Computed values

crystal, space group, functional, result
Cr₃Ti(PO₄)₆, "P1, no. 1", r2SCAN+U, hole mass (at 29° from the normal to the ac plane) 7.4 m_e; hole mass (at 12° from the normal to the ab plane) 10 m_e; hole mass (at 11° from a) 13 m_e
MgMnCr4Se8, F-43m, r2SCAN meta-GGA, electron density of states mass 0.85 m_e; effective density of conduction states at 300 K 2e+19 per cm³; distance to the next conduction band of its spin 0.08 eV; distance to the conduction bottom of the other spin 0.65 eV; hole mass 2.4 m_e; hole density of states mass 3.5 m_e
Sc₂HfRh₃, "P4/mmm, no. 123", r2SCAN meta-GGA, unscreened plasma energy of free electrons 5.10 eV; lowest plasmon 11.74 eV; plasmonic quality −ε1/ε2 at 633 nm 0.34; sunlight absorbed by an opaque piece 44 %; daylight through a 10 nm film 46 %; width of hyperbolic range 0.00 eV
Nb₂F₁₃, "P1̄, no. 2", r2SCAN+rVV10, mean Bader charge (Nb) 3.12 e; mean Bader charge (F) -0.48 e
Ba₂MnSnSe₅, "Cmc2₁, no. 36", r2SCAN+rVV10, mean Bader basin volume (Ba) 26.8 Å³; mean Bader basin volume (Mn) 13.9 Å³; mean Bader basin volume (Sn) 20.7 Å³; mean Bader basin volume (Se) 33.9 Å³
Ba₂SnTeS₅, "Cmc2₁, no. 36", r2SCAN+rVV10, formation energy -1.26 eV per atom
C₁₂H₈ClNO₅S, "P1̄, no. 2", r2SCAN+rVV10, hole mass (at 13° from b) 4.4 m_e; hole mass (at 14° from the normal to the bc plane) 7.8 m_e
Y₂NiZnSi₂, "Pmm2, no. 25", r2SCAN meta-GGA, quadrupole coupling size (Zn) 8.78 MHz; highest NQR line (Zn) 2.58 MHz